Calculated properties

optB86b-vdW run on bismuth selenide BiSe₂ (space group C2/m, no. 12) finished: volumetric mass density = 7.36 g/cm^3, energy relative to the most stable decomposition products = 23 meV atom⁻¹
r2SCAN+rVV10 run on PbY2Te4 (space group P2/m) finished: volumetric mass density = 5.99 g/cm^3, energy relative to the most stable decomposition products = 35 meV atom⁻¹, E_coh = 4.41 eV per atom